Simulation summary

ordered Al0.375In0.125Ga0.5As (R3m) by DFT-PBE (remark: doubtful: it includes the strain energy of another functional's geometry) => energy relative to the composition-weighted average of InGaAs2 and AlGaAs2 in their R3m forms 3.721 meV atom⁻¹